DFT results

the Co_4 cluster on a 1T-PtSe2 monolayer (lowest-energy non-flat-lying structure) was studied in r2SCAN+rVV10 (remark: the heaped form may be barely stable, or a saddle), where its minimum Co–Co distance within the cluster equals 2.30 Å, its nearest-neighbor distance to a surface Se atom equals 2.28 Å, its Bader net charge on the supported cluster (positive = electron-deficient) equals 1.14 e, its net spin magnetization of the cluster by Hirshfeld partitioning equals 7.1 μB and its adhesion energy relative to the free cluster frozen in its supported geometry (positive = bound) equals 4.53 eV. a 6-atom Co cluster on Rh(111) (lowest heaped or upright form) was studied in GGA-PBEsol, where its minimum Co–Co distance within the cluster equals 2.20 Å, its nearest-neighbor distance to a surface Rh atom equals 2.42 Å, its Bader net charge on the supported cluster (positive = electron-deficient) equals 0.95 e, its net spin magnetization of the cluster by Hirshfeld partitioning equals 11.9 μB and its adhesion energy relative to the free cluster frozen in its supported geometry (positive = bound) equals 12.76 eV. a 6-atom Co cluster on bare Si(100), with buckled dimers (p(2×2)) (lowest heaped or upright form) was studied in r2SCAN+rVV10 (remark: an atom lies within the surface), where its minimum Co–Co distance within the cluster equals 2.35 Å, its nearest-neighbor distance to a surface Si atom equals 2.25 Å, its Bader net charge on the supported cluster (positive = electron-deficient) equals -0.72 e, its net spin magnetization of the cluster by Hirshfeld partitioning equals 7.9 μB and its adhesion energy relative to the free cluster frozen in its supported geometry (positive = bound) equals 14.71 eV. a 5-atom Co cluster on TiN(111), with a full layer of O in the places of the next N (lowest heaped or upright form) was studied in r2SCAN+rVV10 (remark: an idealized termination), where its minimum Co–Co distance within the cluster equals 2.27 Å, its nearest-neighbor distance to a surface O atom equals 1.99 Å, its Bader net charge on the supported cluster (positive = electron-deficient) equals 2.24 e, its net spin magnetization of the cluster by Hirshfeld partitioning equals 9.9 μB and its adhesion energy relative to the free cluster frozen in its supported geometry (positive = bound) equals 5.03 eV. Co_2/θ-TaN(0001):NH (1 ML, on the next N sites) (energetically best arrangement flat on the substrate) was studied in GGA-PBEsol (remark: an idealized termination), where its minimum Co–Co distance within the cluster equals 2.17 Å, its nearest-neighbor distance to a surface N atom equals 1.89 Å, its Bader net charge on the supported cluster (positive = electron-deficient) equals 0.91 e, its net spin magnetization of the cluster by Hirshfeld partitioning equals 3.9 μB and its adhesion energy relative to the free cluster frozen in its supported geometry (positive = bound) equals 2.86 eV. a 2-atom Co cluster on Pt(111) (lowest flat-lying form) was studied in r2SCAN+rVV10 (remark: includes a change of the slab's own moment), where its minimum Co–Co distance within the cluster equals 2.49 Å, its nearest-neighbor distance to a surface Pt atom equals 2.43 Å, its Bader net charge on the supported cluster (positive = electron-deficient) equals 0.99 e, its net spin magnetization of the cluster by Hirshfeld partitioning equals 4.6 μB and its adhesion energy relative to the free cluster frozen in its supported geometry (positive = bound) equals 6.53 eV. Co5 cluster adsorbed on monolayer MoSe2 (energetically best arrangement flat on the substrate) was studied in r2SCAN+rVV10 (remark: the flat form isn't level), where its minimum Co–Co distance within the cluster equals 2.30 Å, its nearest-neighbor distance to a surface Se atom equals 2.32 Å, its Bader net charge on the supported cluster (positive = electron-deficient) equals 0.85 e, its net spin magnetization of the cluster by Hirshfeld partitioning equals 10.5 μB and its adhesion energy relative to the free cluster frozen in its supported geometry (positive = bound) equals 3.41 eV. a 4-atom Co cluster on bare β-Si3N4(0001) (lowest flat-lying form) was studied in r2SCAN+rVV10 (remark: the surface is metastable, as it has a lower form), where its minimum Co–Co distance within the cluster equals 2.32 Å, its nearest-neighbor distance to a surface N atom equals 1.89 Å, its Bader net charge on the supported cluster (positive = electron-deficient) equals 1.79 e, its net spin magnetization of the cluster by Hirshfeld partitioning equals 9.1 μB and its adhesion energy relative to the free cluster frozen in its supported geometry (positive = bound) equals 12.25 eV. a 5-atom Co nucleus on low-cristobalite SiO2(101) covered with 4.9 Si-CH3 moieties per nm² (energetically best arrangement flat on the substrate) was studied in r2SCAN+rVV10 (remark: may include a change of the surface itself; a lower flat form between the capping groups may have been missed; the flat form isn't level), where its minimum Co–Co distance within the cluster equals 2.27 Å, its nearest-neighbor distance to a surface H atom equals 2.13 Å, its Bader net charge on the supported cluster (positive = electron-deficient) equals 0.06 e, its net spin magnetization of the cluster by Hirshfeld partitioning equals 10.8 μB and its adhesion energy relative to the free cluster frozen in its supported geometry (positive = bound) equals 0.63 eV. a 3-atom Co cluster on monolayer WSe2 (lowest heaped or upright form) was studied in r2SCAN+rVV10, where its minimum Co–Co distance within the cluster equals 2.21 Å, its nearest-neighbor distance to a surface Se atom equals 2.25 Å, its Bader net charge on the supported cluster (positive = electron-deficient) equals 0.46 e, its net spin magnetization of the cluster by Hirshfeld partitioning equals 5.1 μB and its adhesion energy relative to the free cluster frozen in its supported geometry (positive = bound) equals 2.54 eV. Within r2SCAN+rVV10, Ru(0001)-supported Co6 cluster (energetically best arrangement flat on the substrate) is found to have a minimum Co–Co distance within the cluster of 2.50 Å, a nearest-neighbor distance to a surface Ru atom of 2.44 Å, a Bader net charge on the supported cluster (positive = electron-deficient) of 0.74 e, a net spin magnetization of the cluster by Hirshfeld partitioning of 12.6 μB and an adhesion energy relative to the free cluster frozen in its supported geometry (positive = bound) of 15.24 eV.